First-principles data

Compound, Symmetry, Functional, Remark, Energy of formation [eV/atom]
Mg3RuPd2Sn3, "P-62m, hexagonal", PET-OMAD-S (machine-learned potential), -, -0.49
Zr2TiSn2Se10, "P3m1, trigonal", r2SCAN+D3(BJ), -, -1.05
ZnMoF6, "R-3, rhombohedral", RPA@r2SCAN, -, -2.47
Cu4CdHgCl8, "Amm2, orthorhombic", DFT (LDA), doubtful: it includes the strain energy of another functional's geometry, -0.69
Cr2Pt2AgAu3, "Fmmm, orthorhombic", MACE-MPA-0 (machine-learned potential), -, 0.02
Cd2SnSiP4, "I-4, tetragonal", DFT (r2SCAN), -, -0.22
Sc3Sb2Te, "P-3m1, trigonal", DFT (r2SCAN), -, -1.22
Fe8GaP4, "I4/m, tetragonal", MACE-MPA-0 (machine-learned potential), -, -0.28
Cs3Rb2AuSbP, "R3m, rhombohedral", PBEsol+D3, doubtful: it includes the strain energy of another functional's geometry, -0.40
LuNiIn2, Cmcm, DFT (r2SCAN), -, -0.48
NbTaGe, I4/mmm, MACE-MPA-0 (machine-learned potential), -, -0.33
Fe5Pt4Mn, "Pmmm, orthorhombic", DFT (PBEsol), -, -0.09